DFT results

[GGA-PBEsol] amorphous SiO₂ with a surface OH density of 4.1 nm⁻², band of the bend of OH bonded to Si (one mode per cell) at the reacting site after the step O-H* + SiMe3Cl → O-SiMe2Cl* + CH4, slab model with a cell area of 1.5 nm² (remark: such values missed their lab check in r2SCAN+rVV10; one small patch, and a learned potential made the glass; the product may have lower forms): harmonic vibrational wavenumber ν̃ = 970 cm⁻¹
[r²SCAN] Σ11 (995)/(-3 -3 13)[1-10] asymmetric tilt grain boundary in fcc Cu (remark: may depend on the cell's size): d_min(Cu-Cu) = 2.32 Å
[B3LYP-D4/C-PCM] first intermediate in the aqueous oxidation of the Si-As bond of SiH2(OH)-AsH2 (a cluster model of arsenic-doped silicon) by peracetic acid, 3 further explicit waters, etchant at 1 mol/L, multistep oxidation; at this point: with the bond whole after the oxidant has split: Si-As bond distance (bond to the leaving group) = 2.404 Å
[ωB97M-V//ωB97X-D3(BJ)] EI fragmentation MoBr₂(CO)₃ + e⁻ → [CO]⁺ + MoBr₂(CO)₂ + 2e⁻ (gas phase) (remark: not checked against measurements; a ground state's spin is unsure): E_th (thermochemical, 0 K) = 15.04 eV
[r2SCAN+rVV10] isolated slab with 2 metal-atom layers built from bulk ferroelectric Pca21 ZrO₂ in the (111) orientation, polar axis along c, 4 × (O → 2 F) per face per 46 Å² cell, face polarity as cut (remark: not checked against measurements): parent-crystal ΔE vs. bulk monoclinic (P21/c) = 34.8 meV per cation
[rev-vdW-DF2 on r2SCAN+rVV10 geometries] one Sn atom on a perfect, vacancy-free 1T-PtSe₂ ML sheet (freestanding) (remark: not checked against measurements; a trap on the path costs more to leave): energy barrier for passing through the monolayer from the landing site = 1.55 eV
[ωB97M-V//ωB97X-D3(BJ)] EI fragmentation IrCl(PF₃)₂ + e⁻ → [PF₃]⁺ + IrCl(PF₃) + 2e⁻ (gas phase) (remark: not checked against measurements; includes a large, rough spin-orbit shift): E_th (thermochemical, 0 K) = 13.73 eV
[CCSD(T)//PBE0-D3(BJ)] gas-phase reaction Rh(iPr-amd)(CO)2 → Rh(CO)2 + iPr-amd, iPr-amd: N,N'-diisopropylacetamidinato (remark: not checked against measurements): reaction enthalpy for bond cleavage at 298 K = 412.5 kJ mol⁻¹